{"formula": "HfMoPt4", "sg": "Pmmm", "xc": "GGA-PBEsol", "Debye characteristic temperature from elastic data [K]": 328.3}
{"formula": "In2BP3", "sg": "I-4m2", "xc": "GGA-PBEsol", "Debye characteristic temperature from elastic data [K]": 362.1, "hole effective mass (harmonic mean over directions) [m_0]": 0.165}
{"formula": "TaIrPtNi", "sg": "I-4m2", "xc": "GGA-PBEsol", "Debye characteristic temperature from elastic data [K]": 369.1}
{"formula": "ordered In0.6Ga0.4N", "sg": "Imm2", "xc": "GGA-PBEsol", "Debye characteristic temperature from elastic data [K]": 445.8}
{"formula": "ordered Ta1.5Nb0.5W3Ni", "sg": "Immm", "xc": "GGA-PBEsol", "Debye characteristic temperature from elastic data [K]": 319.5}
{"formula": "TlPSSe2", "sg": "Immm", "xc": "GGA-PBEsol", "Debye characteristic temperature from elastic data [K]": 146.1}
{"formula": "PdPt4Ag4", "sg": "I4/mmm", "xc": "EAM (force field)", "Debye characteristic temperature from elastic data [K]": 254.2}
{"formula": "VPd", "sg": "P4/mmm", "xc": "GGA-PBEsol", "Debye characteristic temperature from elastic data [K]": 460.8}
{"formula": "Li2TlAlSe4", "sg": "I-4", "xc": "GGA-PBEsol", "Debye characteristic temperature from elastic data [K]": 197.2}
{"formula": "Sc2Co2Al", "sg": "Immm", "xc": "HSE06 hybrid DFT", "Debye characteristic temperature from elastic data [K]": 361.5}
{"formula": "PdAu2Ga", "sg": "Fmmm", "xc": "GGA-PBEsol", "Debye characteristic temperature from elastic data [K]": 187.0}
{"formula": "LaSb2O4Br", "sg": "P4/mmm", "xc": "DFT-LDA", "Debye characteristic temperature from elastic data [K]": 335.4}